First-principles data

HSE06+D3 gives C28H24N2O4Te4 (P-1) a ρ of 2.192 g cm⁻³, an average nearest-neighbor distance of 1.223 Å, a cell length a of 5.085 Å, a b of 11.06 Å, a c-axis length of 13.80 Å and a Te-site bond length averaged over the 2 nearest neighbours of 2.062 Å.
r2SCAN gives Pt$_{2}$AgNiSi$_{4}$ (Pm) a ρ of 9.414 g cm⁻³, an average nearest-neighbor distance of 2.387 Å, a cell length a of 5.512 Å, a b of 3.551 Å, a c-axis length of 6.031 Å and a conventional unit cell angle β of 90.44 °.
PBEsol gives FeCo3Pd3 (R3m) a ρ of 10.42 g cm⁻³, an average nearest-neighbor distance of 2.550 Å, a cell length a of 2.634 Å, a c-axis length of 43.91 Å and a Pd-site bond length averaged over the 12 nearest neighbours of 2.624 Å.
r2SCAN predicts that Mg2ZrTaN4 (Imma) (Imma order with 62% unlike pairs) has a ρ of 7.328 g cm⁻³, an average nearest-neighbor distance of 2.182 Å, a cell length a of 6.240 Å, a b of 8.858 Å and a c-axis length of 6.180 Å.
PBEsol predicts that Ga3AsTe3 (R3m) (at 6 GPa) has a ρ of 7.248 g cm⁻³, an average nearest-neighbor distance of 2.678 Å, a maximum first-shell Ga–neighbour separation r$_{max}$ of 3.210 Å and a ΔV/V$_{0}$ of -16.49 %.
r2SCAN gives ZnRh$_{2}$Se$_{4}$ (C2/m) a ρ of 7.124 g cm⁻³, an average nearest-neighbor distance of 2.513 Å, a cell length a of 12.66 Å, a b of 3.735 Å, a c-axis length of 6.657 Å and a conventional unit cell angle β of 119.6 °.
r2SCAN predicts that Cd7ZnS7Se (R3m) has a ρ of 4.777 g cm⁻³, an average nearest-neighbor distance of 2.514 Å, a cell length a of 4.138 Å, a c-axis length of 81.26 Å and a Zn-site bond length averaged over the 4 nearest neighbours of 2.461 Å.
PBEsol predicts that Na2ZrSeO6 (R-3) has a ρ of 4.668 g cm⁻³, an average nearest-neighbor distance of 1.945 Å, a cell length a of 5.394 Å, a c-axis length of 13.22 Å and a Se-site bond length averaged over the 6 nearest neighbours of 1.802 Å.